DFT results

* polar orthorhombic HfO2 (S.G. 29, Pca21), 1.56% O site vacancies, uncompensated, epitaxial (001) film, -2% in-plane biaxial strain, Hf32O63 supercell, single domain, 1 = long axis, 3 = direction of P with fluorite as reference: LDA (remark: not checked against measurements) elastic modulus C44 99 GPa, elastic modulus C55 112 GPa, elastic modulus C66 161 GPa
* polar orthorhombic (Pca21) Hf0.5Zr0.5O2 with Sc on 18.8% of the cation sites and compensating vacancies on 4.69% of the O sites, stress-free, one quasi-random Hf13Zr13Sc6O61 cell, single domain, axis 1 the long one and 3 along the polarization as counted from fluorite: HSE06 (remark: not checked against measurements; the polar phase is strongly distorted; a more distorted form of the stress-free polar phase is lower) elastic modulus C44 58 GPa, elastic modulus C55 43 GPa, elastic modulus C66 77 GPa
* Pca2₁ HfO2 with 50% Zr on the cation sites, zero stress, single Hf16Zr16O64 SQS, single domain, axis 1 ∥ long axis, axis 3 ∥ P (fluorite reference): LDA (remark: not checked against measurements) elastic modulus C44 92 GPa, elastic modulus C55 98 GPa, elastic modulus C66 138 GPa
* polar orthorhombic (Pca21) ZrO2 with Sc on 6.25% of the cation sites and Nb on 6.25% of the cation sites, stress-free, one quasi-random Zr28Sc2Nb2O64 cell, single domain, axis 1 the long one and 3 along the polarization as counted from fluorite: r2SCAN+rVV10 (remark: not checked against measurements) elastic modulus C44 86 GPa, elastic modulus C55 87 GPa, elastic modulus C66 124 GPa
* Pca2₁ HfO2 with 6.25% Ti on the cation sites, (111) layer strained biaxially by 0%, random alloy modelled by a single Hf30Ti2O64 SQS, no domain walls, long axis as 1 and polarization direction as 3, fluorite taken as the nonpolar reference: PBEsol (remark: not checked against measurements) elastic modulus C44 89 GPa, elastic modulus C55 86 GPa, elastic modulus C66 130 GPa
* Y- and Ta-codoped o-HfO2 (Pca2₁), Y at 6.25% and Ta at 6.25% of the cation sublattice, (001) layer strained biaxially by 0%, random alloy modelled by a single Hf28Y2Ta2O64 SQS, no domain walls, long axis as 1 and polarization direction as 3, fluorite taken as the nonpolar reference: r²SCAN (remark: not checked against measurements) elastic modulus C44 94 GPa, elastic modulus C55 89 GPa, elastic modulus C66 131 GPa
* Pca2₁ Hf0.5Zr0.5O2 with 6.25% Sc on cation sites, compensated by vacancies on 1.56% of O sites, (001) layer strained biaxially by -3%, random alloy modelled by a single Hf15Zr15Sc2O63 SQS, no domain walls, long axis as 1 and polarization direction as 3, fluorite taken as the nonpolar reference: PBEsol (remark: not checked against measurements) elastic modulus C44 82 GPa, elastic modulus C55 95 GPa, elastic modulus C66 138 GPa
* Pca2₁ ZrO2 with 3.12% Mg on cation sites, compensated by vacancies on 1.56% of O sites, (001) layer strained biaxially by -3%, random alloy modelled by a single Zr31MgO63 SQS, no domain walls, long axis as 1 and polarization direction as 3, fluorite taken as the nonpolar reference: LDA (remark: not checked against measurements) elastic modulus C44 79 GPa, elastic modulus C55 95 GPa, elastic modulus C66 138 GPa
* Ba- and Nb-codoped o-HfO2 (Pca2₁), Ba at 3.12% and Nb at 6.25% of the cation sublattice, zero stress, single Hf29Nb2BaO64 SQS, single domain, axis 1 ∥ long axis, axis 3 ∥ P (fluorite reference): LDA (remark: not checked against measurements) elastic modulus C44 91 GPa, elastic modulus C55 95 GPa, elastic modulus C66 133 GPa
* polar orthorhombic (Pca21) HfO2 with Mn on 9.38% of the cation sites and compensating vacancies on 4.69% of the O sites, stress-free, one quasi-random Hf29Mn3O61 cell, single domain, axis 1 the long one and 3 along the polarization as counted from fluorite: r²SCAN (remark: not checked against measurements; the polar phase is strongly distorted) elastic modulus C44 67 GPa, elastic modulus C55 43 GPa, elastic modulus C66 65 GPa
* Pca2₁ Hf0.75Zr0.25O2 with 6.25% Sc on cation sites, compensated by vacancies on 1.56% of O sites, zero stress, single Hf23Zr7Sc2O63 SQS, single domain, axis 1 ∥ long axis, axis 3 ∥ P (fluorite reference): HSE06 (remark: not checked against measurements) elastic modulus C44 90 GPa, elastic modulus C55 82 GPa, elastic modulus C66 121 GPa
* Pca2₁ HfO2 with 12.5% Ti on the cation sites, (111) layer strained biaxially by -2%, random alloy modelled by a single Hf28Ti4O64 SQS, no domain walls, long axis as 1 and polarization direction as 3, fluorite taken as the nonpolar reference: r²SCAN (remark: not checked against measurements) elastic modulus C44 94 GPa, elastic modulus C55 97 GPa, elastic modulus C66 140 GPa
* polar orthorhombic (Pca21) Hf0.5Zr0.5O2 with Ca on 3.12% of the cation sites and compensating vacancies on 1.56% of the O sites, (001) film at 0% biaxial strain, one quasi-random Zr16Hf15CaO63 cell, single domain, axis 1 the long one and 3 along the polarization as counted from fluorite: PBEsol (remark: not checked against measurements) elastic modulus C44 82 GPa, elastic modulus C55 80 GPa, elastic modulus C66 114 GPa
* polar orthorhombic (space group No. 29, Pca2_1) HfO2 containing Mo on 12.5% of cation sites and compensating cation-site vacancies on 6.25% of cation sites, zero stress, single Hf26Mo4O64 SQS, single domain, axis 1 ∥ long axis, axis 3 ∥ P (fluorite reference): LDA (remark: not checked against measurements) elastic modulus C44 74 GPa, elastic modulus C55 68 GPa, elastic modulus C66 107 GPa
* polar orthorhombic (Pca21) HfO2 with Fe on 18.8% of the cation sites and compensating vacancies on 4.69% of the O sites, stress-free, one quasi-random Hf26Fe6O61 cell, single domain, axis 1 the long one and 3 along the polarization as counted from fluorite: PBEsol (remark: not checked against measurements; the gap is narrow, which makes responses unsure) elastic modulus C44 60 GPa, elastic modulus C55 49 GPa, elastic modulus C66 88 GPa
* polar orthorhombic (Pca21) ZrO2 with Y on 6.25% of the cation sites and Ta on 6.25% of the cation sites, stress-free, one quasi-random Zr28Y2Ta2O64 cell, single domain, axis 1 the long one and 3 along the polarization as counted from fluorite: LDA (remark: not checked against measurements) elastic modulus C44 85 GPa, elastic modulus C55 91 GPa, elastic modulus C66 128 GPa
* Hf0.5Zr0.5O2 (polar orthorhombic, Pca2_1) co-doped with Al on 12.5% and Si on 6.25% of cation sites, with charge-compensating vacancies on 3.12% of the O sublattice, zero stress, single Hf13Zr13Al4Si2O62 SQS, single domain, axis 1 ∥ long axis, axis 3 ∥ P (fluorite reference): LDA (remark: not checked against measurements) elastic modulus C44 55 GPa, elastic modulus C55 39 GPa, elastic modulus C66 94 GPa
* Pca2₁ HfO2 with 18.8% Yb on cation sites, compensated by vacancies on 4.69% of O sites, zero stress, single Hf26Yb6O61 SQS, single domain, axis 1 ∥ long axis, axis 3 ∥ P (fluorite reference): PBEsol (remark: not checked against measurements; the polar phase is strongly distorted; a more distorted form of the stress-free polar phase is lower) elastic modulus C44 59 GPa, elastic modulus C55 54 GPa, elastic modulus C66 82 GPa
* Pca2₁ Hf0.5Zr0.5O2 with 6.25% Ga on cation sites, compensated by vacancies on 1.56% of O sites, (111) layer strained biaxially by +2%, random alloy modelled by a single Hf15Zr15Ga2O63 SQS, no domain walls, long axis as 1 and polarization direction as 3, fluorite taken as the nonpolar reference: PBEsol (remark: not checked against measurements) elastic modulus C44 69 GPa, elastic modulus C55 41 GPa, elastic modulus C66 91 GPa
* polar orthorhombic (Pca21) HfO2 with La on 12.5% of the cation sites, Ce on 6.25% of the cation sites and compensating vacancies on 3.12% of the O sites, stress-free, one quasi-random Hf26La4Ce2O62 cell, single domain, axis 1 the long one and 3 along the polarization as counted from fluorite: LDA (remark: not checked against measurements; the polar phase is strongly distorted) elastic modulus C44 78 GPa, elastic modulus C55 68 GPa, elastic modulus C66 90 GPa
* polar orthorhombic (Pca21) ZrO2 with Nd on 6.25% of the cation sites and compensating vacancies on 1.56% of the O sites, (111) film at 0% biaxial strain, one quasi-random Zr30Nd2O63 cell, single domain, axis 1 the long one and 3 along the polarization as counted from fluorite: r²SCAN (remark: not checked against measurements) elastic modulus C44 80 GPa, elastic modulus C55 70 GPa, elastic modulus C66 103 GPa
* polar orthorhombic (Pca21) HfO2 with N on 3.12% of the anion sites and compensating vacancies on 1.56% of the O sites, (111) film at -2% biaxial strain, Hf32O61N2 cell, single domain, axis 1 the long one and 3 along the polarization as counted from fluorite: LDA (remark: not checked against measurements) elastic modulus C44 92 GPa, elastic modulus C55 102 GPa, elastic modulus C66 139 GPa
* polar orthorhombic (Pca21) ZrO2 with Bi on 18.8% of the cation sites and compensating vacancies on 4.69% of the O sites, stress-free, one quasi-random Zr26Bi6O61 cell, single domain, axis 1 the long one and 3 along the polarization as counted from fluorite: r²SCAN (remark: not checked against measurements; a more distorted form of the stress-free polar phase is lower) elastic modulus C44 67 GPa, elastic modulus C55 39 GPa, elastic modulus C66 79 GPa
* Pca2₁ HfO2 with 3.12% Mg on cation sites, compensated by vacancies on 1.56% of O sites, (111) layer strained biaxially by -2%, random alloy modelled by a single Hf31MgO63 SQS, no domain walls, long axis as 1 and polarization direction as 3, fluorite taken as the nonpolar reference: LDA (remark: not checked against measurements) elastic modulus C44 92 GPa, elastic modulus C55 100 GPa, elastic modulus C66 139 GPa